harmonic transition-state theory on optB88-vdW//rev-vdW-DF2 predicts that CH2CCH(CH2)O* dissociation to CH2CH(O)CCH* + H* at the (100) surface of rhodium (remark: the same calculation in rev-vdW-DF2 missed its lab check on barriers) has a log10 of the forward rate constant in s⁻¹ (200 °C) of 10.6, a log10 of the forward rate constant in s⁻¹ (300 °C) of 11.1, a log10 of the forward rate constant in s⁻¹ (400 °C) of 11.4 and a log10 of the backward rate constant in s⁻¹ (300 °C, per site at unit coverages) of 6.9.
harmonic transition-state theory on rev-vdW-DF2 gives the reaction Ir(hfac)* + O* → Ir* + CF3C(O)2CHC(CF3)O* on Ir(100) (hfac: hexafluoroacetylacetonate) (remark: this method missed its lab check on barriers; only an estimate, as no saddle converged) a log10 of the forward rate constant in s⁻¹ (200 °C, per site at unit coverages) of -1.7, a log10 of the forward rate constant in s⁻¹ (300 °C, per site at unit coverages) of 1.0, a log10 of the forward rate constant in s⁻¹ (400 °C, per site at unit coverages) of 2.8 and a log10 of the backward rate constant in s⁻¹ (300 °C, per site at unit coverages) of 5.4.
harmonic transition-state theory on optB88-vdW//rev-vdW-DF2 gives the reaction Ru(cymene)(chd)* + O* → Ru(cymene)* + cyclo[CH(O)CH2CH2CHCHCH]* on Ru(0001) precovered with 7.5 O per nm² (1.59 nm² cell, chd: 1,3-cyclohexadiene, cymene: p-cymene) (remark: the same calculation in rev-vdW-DF2 missed its lab check on clean surfaces' barriers; includes a transfer of charge that depends on the cell, and is probably overstated; the path may rise further; only an estimate, as no saddle converged; may be too fast, as any rise to the separated fragments isn't counted) a log10 of the forward rate constant in s⁻¹ (200 °C, per site at unit coverages) of -1.8, a log10 of the forward rate constant in s⁻¹ (300 °C, per site at unit coverages) of 0.8 and a log10 of the forward rate constant in s⁻¹ (400 °C, per site at unit coverages) of 2.6.
harmonic transition-state theory on r²SCAN+rVV10//rev-vdW-DF2 gives the reaction MoH2(EtCp)2* → MoH2(cyclo[C(CH2CH2)CHCHCHCH])(EtCp)* + H* on Mo(110) (remark: the same calculation in rev-vdW-DF2 missed its lab check on barriers; an adsorbate's ring lies on the surface, and has nearly left its metal; it probably has a faster way to split) a log10 of the forward rate constant in s⁻¹ (200 °C) of 6.2, a log10 of the forward rate constant in s⁻¹ (300 °C) of 7.2, a log10 of the forward rate constant in s⁻¹ (400 °C) of 8.0 and a log10 of the backward rate constant in s⁻¹ (300 °C, per site at unit coverages) of 2.1.
harmonic transition-state theory on optB88-vdW//rev-vdW-DF2 predicts that CH3CHCHC(CH3)O* → CH3CCHC(CH3)O* + H* on Al/Ru-terminated RuAl(110) (remark: the same calculation in rev-vdW-DF2 missed its lab check on barriers) has a log10 of the forward rate constant in s⁻¹ (200 °C) of 7.8, a log10 of the forward rate constant in s⁻¹ (300 °C) of 8.8, a log10 of the forward rate constant in s⁻¹ (400 °C) of 9.5, a log10 of the backward rate constant in s⁻¹ (300 °C, per site at unit coverages) of 8.0 and a log10 of the reaction probability per collision from the gas (300 °C) of 0.0.
harmonic transition-state theory on optB88-vdW//rev-vdW-DF2 gives the reaction Hf(NH2)Cp2Cl2* → Hf(NH2)Cp2Cl* + Cl* on Hf/N-terminated HfN(100) (remark: the same calculation in rev-vdW-DF2 missed its lab check on barriers; an adsorbate's ring lies on the surface, and has nearly left its metal) a log10 of the forward rate constant in s⁻¹ (200 °C) of 7.5, a log10 of the forward rate constant in s⁻¹ (300 °C) of 8.4 and a log10 of the forward rate constant in s⁻¹ (400 °C) of 9.0.
harmonic transition-state theory on RPBE//rev-vdW-DF2 gives dmap dissociation from adsorbed AlH(dmap) on Al-terminated NiAl(100) (dmap: 1-dimethylamino-2-propoxide) a log10 of the forward rate constant in s⁻¹ (200 °C) of -1.9, a log10 of the forward rate constant in s⁻¹ (300 °C) of 0.7, a log10 of the forward rate constant in s⁻¹ (400 °C) of 2.5 and a log10 of the backward rate constant in s⁻¹ (300 °C, per site at unit coverages) of -0.1.